First-principles data

Q: What does PBE give for a (11-20)-oriented MgSnAs$_{2}$ surface (R3m) (6.4 Å thick layer)?
A: The ionization potential (IP) is 5.0 eV.

Task: estimate the LDA result for a Bi substitutional on Si (6-fold site) in γ-trisilicon tetranitride (substitution level 1/12) (remark: doubtful: it includes the strain energy of another functional's geometry).
Answer: substitution energy 10.4 eV

Task: estimate the PBE result for a (010)-oriented VW$_{2}$N$_{3}$ surface (Amm2) (8.5 Å thick layer).
Answer: E$_{vac}$ − E$_{F}$ 4.4 eV

Task: estimate the MACE-MPA-0 (machine-learned potential) result for HfZrO4 (P21).
Answer: enthalpy of formation -3.6 eV atom⁻¹